{"compound": "film of Pb(111) on Ta-ended tungsten carbide-type TaN(10−11)", "method": "r2SCAN+rVV10", "work of separation [J/m²]": 2.23, "work of adhesion (at most twice the metal's surface energy) [J/m²]": 0.93, "contact angle [degrees]": 0, "spacing [Å]": 2.56}
{"compound": "orthorhombic AuSn4(010) on top of β-SiB3(100)", "method": "r2SCAN+rVV10", "shortest distance across [Å]": 2.30, "interface dipole [eV]": -0.72}
{"compound": "film of Ir(001) on Ta3N5(011)", "method": "r2SCAN+rVV10", "remark": "this method failed its lab check", "work of separation [J/m²]": 2.37, "work of adhesion (at most twice the metal's surface energy) [J/m²]": 2.37, "contact angle [degrees]": 109}
{"compound": "crystalline TiAlN2/amorphous HfSiO4, with 2 O/nm² at the interface", "method": "r2SCAN with HSE06 band edges", "remark": "a learned potential made the glass; doubtful", "hole barrier [eV]": 4.399}